Simulation summary

BiO2 (Pnna, no. 52) was studied in r²SCAN + spin-orbit coupling, where its spin-orbit-induced spin splitting in the valence band equals 0.00 meV, its linear-in-k valence-band spin-splitting parameter equals 0.00 eV Å, its conduction band spin-splitting energy equals 0.00 meV and its conduction-band spin-splitting constant α equals 0.00 eV Å.
YbOBr (P4/nmm, no. 129) was studied in r²SCAN+rVV10, where its avg. Bader charge (Yb) equals 2.10 e, its avg. Bader charge (O) equals -1.34 e and its avg. Bader charge (Br) equals -0.75 e.
La5Ge6 (Cmmm, no. 65) was studied in r2SCAN, where its per-atom electron population of the occupied Ge(4p) states equals 2.7 and its mean energy of the filled germanium 4p states measured from the Fermi level equals -2.69 eV.
NbV2Ga (P4/mmm, no. 123) was studied in r2SCAN, where its normalized volume derivative of the magnetic moment, (V/M)(dM/dV) equals 1.99 and its bulk modulus under hydrostatic loading equals 138 GPa.
Cr2GaC (P63/mmc, no. 194) was studied in r2SCAN, where its reflectivity at 450 nm equals 43 %, its reflectivity at 550 nm equals 52 %, its reflectivity at 633 nm equals 52 % and its reflectivity at 650 nm equals 52 %.
ordered HfSe1.5S1.5 (Pm, no. 6) was studied in r²SCAN+rVV10, where its dE_g/dP equals -131 meV/GPa, its calculated dE_g/d ln V equals 4.53 eV, its calculated rate of change of the minimum vertical gap with the natural logarithm of volume equals 1.31 eV and its bulk modulus under hydrostatic loading equals 34.5 GPa.
Mg2Ni21P6 (Fm-3m, no. 225) was studied in r2SCAN, where its CIE 1976 lightness equals 76, its a* (CIELAB colour) equals 7, its b* equals 5 and its chroma C* equals 8.
Within r²SCAN+rVV10, C14H16N2S2 (P21/c, no. 14) is found to have a hole effective mass at 6° from [101] of 10 m₀, a hole effective mass at 3° from [10−1] of 21 m₀ and an effective mass of holes in the b direction of 25 m₀.